Mg4HgO5 (space group R-3m), temperature: 300, mass of: Hg, mass: 24.3 / Boltzmann equation in r2SCAN, with Hg's mass set to 24.3 / coherence fraction κC/(κP + κC) at 300 K from r2SCAN BTE calculations with one element's mass modified: 3 % / 4-phonon to total scattering rate ratio τ_4ph⁻¹/τ_tot⁻¹ for heat-carrying modes with one element's mass rescaled (phonon BTE, r2SCAN, 300 K): 9 % / κ-weighted median phonon MFP at 300 K with mass substitution on one element (Boltzmann transport, r2SCAN meta-GGA): 14.9 nm
RaSbO3 (space group Fm-3m) / DFT-r2SCAN / magnetization M: 0.0 μ_B/atom
cinnabar-type HgSe / an optimally tuned hybrid (PBE-based, with a spin-orbit correction) / offset of the lowest direct gap above the band gap, calculated with the optimally tuned hybrid: 0.02 eV
CsYZnTe3 (space group Cmcm) / r2SCAN+rVV10 / ρ_calc: 5.21 g/cm3 / energy relative to the most stable decomposition products: -20 meV atom⁻¹ / cohesive energy (E_coh): 3.70 eV per atom; vs lab value: density 5.229 g/cm³ (orthorhombic, 153 K, calculated from X-ray cell)
RaTiN2 (space group P4/nmm), temperature: 300 / DFT-PBEsol / four-phonon scattering fraction for heat-carrying phonons at 300 K (BTE, PBEsol): 8 % / thermal-conductivity-weighted median phonon mean free path Λ50 at 300 K (Boltzmann transport, PBEsol): 22.3 nm
RaSrThSnO6 (space group R3) / r2SCAN+rVV10 / E_f: -3.1 eV per atom
TaI2F7 (space group C2/c) / DFT-r2SCAN / I EFG Vzz: 251.24 10²¹ V/m² / asymmetry parameter of the electric field gradient at the iodine site: 0.02 / highest pure quadrupole resonance frequency of iodine-127: 1253.8 MHz
Pb2MoO4F2 (space group Aea2) / r2SCAN+rVV10 / ρ_calc: 7.77 g/cm3 / energy relative to the most stable decomposition products: 28 meV atom⁻¹ / cohesive energy (E_coh): 4.99 eV per atom
AlB2-type LuB2 (space group P6/mmm) / DFT-PBEsol / smallest principal value of the phonon-limited resistivity tensor at 300 K: 9.01 uOhm cm / electrical resistivity anisotropy ratio (max/min): 1.13 / 300 K nanowire resistivity for a square cross section 8 nm on a side: 19.7 uOhm cm
PdP2 (space group Cmmm) / DFT-r2SCAN / ρ_calc: 5.28 g/cm3 / energy relative to the most stable decomposition products: 128 meV atom⁻¹ / cohesive energy (E_coh): 3.99 eV per atom / DOS(EF): 0.10 per eV per atom; vs lab value: PdP2 (monoclinic, C2/c): density 5.631 g/cm³ (single crystal, X-ray density, single-crystal X-ray diffraction)
WMoTe4 (space group P-6m2) / HSE06+D3 / magnetization M: 0.0 μ_B/atom
Y2AlNbO7 (space group Cm) / DFT-r2SCAN / magnetization M: 0.0 μ_B/atom